{"formula": "In2CuCo", "sg": "Fm-3m", "xc": "DFT-PBEsol", "bulk modulus [GPa]": 127}
{"formula": "Sn2GeSi", "sg": "P-4m2", "xc": "RPBE", "bulk modulus [GPa]": 46}
{"formula": "AlB2-type LuB2", "sg": "P6/mmm", "xc": "DFT-PBEsol", "bulk modulus [GPa]": 188}
{"formula": "ZrTaGe2", "sg": "R-3m", "xc": "DFT-PBE", "bulk modulus [GPa]": 130}
{"formula": "Ni3Cu3Sn2", "sg": "P-6m2", "xc": "DFT (r2SCAN)", "bulk modulus [GPa]": 156}
{"formula": "Al5MoAgTi", "sg": "P4/mmm", "xc": "DFT-PBEsol", "bulk modulus [GPa]": 128}
{"formula": "BN", "sg": "P-6m2", "xc": "rev-vdW-DF2", "bulk modulus [GPa]": 138, "experiment": "BN (zinc blende, F-43m): bulk modulus 400 GPa (300 K)"}
{"formula": "NaCl-type cesium iodide", "xc": "DFT-PBE", "bulk modulus [GPa]": 8, "experiment": "CsI (B2 (CsCl-type), Pm-3m): bulk modulus 11.9 GPa"}
{"formula": "rock-salt lead(II) selenide", "sg": "Fm-3m", "xc": "DFT-PBE", "bulk modulus [GPa]": 47, "experiment": "bulk modulus 47.7 GPa (cubic, from elastic constants)"}
{"formula": "CuAu-type BiNa", "xc": "PET-OMAD-S (machine-learned potential)", "bulk modulus [GPa]": 30}
{"formula": "half-Heusler PdLuSb", "sg": "F-43m", "xc": "PET-OMAD-S (machine-learned potential)", "bulk modulus [GPa]": 90}
{"formula": "LiBGeSe4", "sg": "I-4", "xc": "DFT-PBEsol", "bulk modulus [GPa]": 35}